First-principles data

## Al1 Cu1 V1 (No. 107), neutral vanadium on the Al site, 27-atom cell, μ_i = μ_i(pure element)
PET-OMat-S (machine-learned potential) results
energy of formation: 0.55 eV

## Y2Pt3PdGa2 (P3m1), neutral Y-on-Pt antisite (next to 3 Ga, 1 Pd, 3 Pt and 4 Y), 32-atom cell, from the pure elements
PET-MAD-S 1.6 (machine-learned potential) results
energy of formation: 2.46 eV

## Pt1 Se2 Te2 Zr1 (No. 164), neutral interstitial H atom, 24-atom cell, μ_i = μ_i(pure element)
r2SCAN+SOC results
remark: doubtful: it includes the strain energy of another functional's geometry
energy of formation: 0.87 eV

## Al6 Y1 (No. 125), neutral native Y interstitial, aluminum-rich, 28 atoms/cell
vdW-DF-C09 results
remark: doubtful: it includes the strain energy of another functional's geometry
energy of formation: 0.95 eV